H/Ag(110) (single adatom) / r2SCAN+rVV10 / distance to the nearest Ag atom (at its lowest site) 1.88 Å / height above the clean surface's outermost atom (at its lowest site) 0.45 Å / Bader charge (at its lowest site) -0.24 e / magnitude of its Hirshfeld spin moment (at its lowest site) 0.00 μB
W adatom on pseudomorphic 2 ML Ag/Pt(111) / DFT-PBEsol (remark: the added element's arrangement is assumed) / distance to the nearest Ag atom (at the easiest hop's saddle) 2.65 Å / height above the clean surface's outermost atom (at the easiest hop's saddle) 2.07 Å / Bader charge (at the easiest hop's saddle) 0.34 e / magnitude of its Hirshfeld spin moment (at the easiest hop's saddle) 3.89 μB